Calculated properties

Crystal, Symmetry, Method, Result
YFeGa2, Cmmm, r²SCAN, cell volume per atom 18.7 Å3/atom
Mg2TaVO6, R3, r2SCAN+U, stiffness matrix element C11 327 GPa; stiffness matrix element C12 137 GPa; stiffness matrix element C13 117 GPa; stiffness matrix element C33 307 GPa; stiffness matrix element C44 71.2 GPa; stiffness matrix element C14 9.3 GPa
ScNi3B2, Imma, r²SCAN, stiffness matrix element C11 454 GPa; stiffness matrix element C12 97.4 GPa; stiffness matrix element C13 142 GPa; stiffness matrix element C22 383 GPa; stiffness matrix element C23 146 GPa; stiffness matrix element C33 377 GPa
Y4SnTe3, Cmmm, r2SCAN+rVV10, interband ε2 at 0.5 eV 6.2; interband ε2 at 0.75 eV 4.8; interband ε2 at 1 eV 3.1; interband ε2 at 1.25 eV 4.1; interband ε2 at 1.5 eV 5.1; interband ε2 at 2 eV 8.2